First-principles data

gaseous MgH(OMe), name: hydrido(methoxo)magnesium | ωB97M-V//ωB97X-D3(BJ) (remark: not checked against measurements) | vertical ionization energy 9.62 eV | adiabatic ionization energy 9.11 eV | adiabatic electron affinity 0.07 eV | anion vertical detachment energy 0.63 eV
gas-phase dissociation EtC≡CEt → CH3CHCCCH2CH3 + H, parent molecule: 3-hexyne | B2GP-PLYP-D3(BJ)//ωB97X-D3(BJ) (remark: not checked against measurements) | bond dissociation energy at 0 K 3.66 eV
5-layer stack of WS2 in AbA CaC AbA BaB AcA stacking, stacking sequence read from the bottom up, capital letters denote anions | rev-vdW-DF2 (remark: not checked against measurements) | lattice constant (fixed at the lone layer's) 3.170 Å | interlayer binding energy (per interface) 22.62 meV/Å² | electrostatic potential step (vacuum above minus below) -61.2 mV | out-of-plane 2D polarization (positive upward) -0.542 pC/m
β-Ga2O3, Ga-vacancy-assisted migration of Ga-site Zn, path: the lowest for long-range travel along one line, charge -4 | DFT (r2SCAN) (remark: the pair may not be bound; not checked against measurements) | migration barrier 2.09 eV
gaseous ZnMe(CH2Ph), name: (benzyl)(methyl)zinc | binary-encounter-Bethe (BEB) theory on Hartree-Fock orbitals with an ωB97M-V threshold (remark: not checked against measurements) | peak total electron-impact ionization cross section 21.1 Å² | electron energy at the peak of the ionization cross section 74 eV
a free-standing (0001) film of 4 cation layers cut from wurtzite (P63mc) AlN, 2×2 cell, with 3 × (F⁻ added on the positive face and H⁺ added on the negative face) per 33 Å² cell | HSE06 on r2SCAN+rVV10 geometries (remark: this method missed its lab check; sensitive to the arrangement of H; the k-mesh can miss a band edge) | ionisation energy (from the bulk band edge, polarization's positive face) 10.00 eV | ionisation energy (from the bulk band edge, polarization's negative face) 4.97 eV
interstitial P at the Σ9 (114)[1-10] symmetric tilt grain boundary in bcc W, one P atom per 0.21 nm² of boundary, pulled along its normal at 0 K with the lateral lattice held, 34-site bicrystal 4.5 Å across at its narrowest with boundaries 13 Å apart | DFT (r2SCAN) | mean lateral stress (at the highest normal stress, tension positive) 15.4 GPa | shear stress on the boundary plane (at the highest normal stress) 0.0 GPa
third transition structure along the aqueous pathway for H2SO4-facilitated Si–N scission by water in silicon nitride modeled as a Si(OH)3-NH2 cluster, 3 further explicit waters, etchant at 1 mol/L, its parts already together, associative path; at this point: Si-N breaks and H transfer | ωB97M-V/SMD//B3LYP-D4 | Si-N Wiberg bond order (bond to the leaving group) 0.19 | intrinsic atomic orbital charge on the central Si 1.91 e | intrinsic atomic orbital charge on the leaving N -0.82 e
slab model of the orthorhombic Pbcn Hf0.5Zr0.5O2 (011) surface (free-standing, 5 cation layers), pristine surface, alternating planes of hafnium and zirconium, indexed using lattice parameters 4.9, 5.7 and 5.2 Å | r2SCAN+rVV10 (remark: not checked against measurements; it may have no barrier to the lower form; only metastable) | effective coordination number in cation layer 1 (counted from the face with the higher vacuum level) 4.3 | effective coordination number in cation layer 2 (counted from the face with the higher vacuum level) 5.5 | effective coordination number in cation layer 3 (counted from the face with the higher vacuum level) 5.7 | effective coordination number in cation layer 4 (counted from the face with the higher vacuum level) 5.5 | effective coordination number in cation layer 5 (counted from the face with the higher vacuum level) 4.4
amorphous Si3N4 with 4.3 NH2 and 4.3 NH per nm², iodoethane adsorbed, 1.16 nm² cell, gas at 10 Pa | transition-state theory on optB88-vdW//r2SCAN+rVV10 (remark: not checked against measurements; one patch of a glass that a learned potential made; the slab has a lower form) | log10 of the equilibrium fractional coverage by the intact molecule, ignoring reactions (250 °C) -6.9
the aqueous cleavage of the Si-N bond of Si(NH2)2(OH)-NHSiH3 (a cluster model of silicon nitride) by water (helped by F⁻), 3 further explicit waters, etchant at 1 mol/L, associative path | PBE0-D3(BJ)/SMD//B3LYP-D4 (remark: this method missed its lab check; the change with temperature is unreliable; ωB97M-V's Si-N barriers are far below those from measured etch rates) | log10 of the Eyring rate per bond in s⁻¹ (80 °C, 1 mol/L of etchant) -0.2
MgO, P incorporated on the O sublattice (PO), defect charge 0, electron spin 1/2, symmetry close to trigonal D_3d | PBEsol on HSE06 geometries | net spin on all the Mg atoms 0.15 electrons | net spin on all the O atoms 0.31 electrons | net spin on all the P atoms 0.54 electrons
otherwise clean Si(001)-2×1 with one C atom occupying the closest equivalent top site that is not bonded to the site, reaction BH2* → BH* + H* (decomposition of an adsorbed fragment; the group's H moves to a surface Si atom that is three or more bonds from its site, and its B atom bonds to a surface Si atom that is bonded to its site) at the two atoms of one dimer (Si-BH2 and Si-H), cell cross-section 2.36 nm² parallel to the surface | r2SCAN+rVV10 (remark: not checked against measurements; the reference surface relaxed to a lower form; the surface rearranged as it relaxed) | reaction energy 0.41 eV | reaction energy (to the product, at the best site found) -0.85 eV
a-Al2O3 with an OH site density of 7.2 sites/nm², reaction O-[C3H9Si]* + MoCp2H2 → O-MoH(C5H5)2* + [C3H9Si]H (MoCp2H2 = bis(cyclopentadienyl)dihydridomolybdenum) at a full inhibitor layer of (dimethylamino)trimethylsilane (bound by SiMe3(NMe2) + H* → SiC3H9* + C2H7N; 2.7 per nm²), 1.11 nm² slab cell, gas phase at 10 Pa | transition-state theory on ωB97M-V//r2SCAN+rVV10 (remark: not checked against measurements; from a constrained structure, not a true saddle; one patch of a glass that a learned potential made; the slab has a lower form; with estimated vibrations) | log10 of the net rate per site in s⁻¹, ignoring competing reactions (150 °C) -33.1 | log10 of the net rate per site in s⁻¹, ignoring competing reactions (250 °C) -26.9 | log10 of the net rate per site in s⁻¹, ignoring competing reactions (350 °C) -22.7
non-crystalline In-Ga oxide of metal composition In:Ga = 1:1, In atom (bonded to 6 O; 3.35 Å from the defect) at interstitial H (charge -1; as H on metal; nearest metals In at 1.8 Å, Ga at 2.1 Å, In at 2.3 Å, Ga at 3.3 Å and In at 3.4 Å) | LAK on r2SCAN geometries (remark: such values missed their lab check, which had only other elements; a learned potential made the glass; usually not the lowest form at this charge) | quadrupole coupling C_Q of ¹¹⁵In -270 MHz
single Sn atom on freestanding 1H-MoTe2 monolayer with an Te divacancy formed by removing the top and bottom Te atoms of one column, at the highest point of the minimum-energy path through the sheet | r2SCAN+rVV10 | distance from the sheet's mid-plane 1.88 Å | Bader charge of Sn 0.07 e | Hirshfeld moment of Sn 0.58 μB | net spin moment 2 μB | shortest Sn-Mo distance 2.71 Å | deformation energy of the sheet 1.49 eV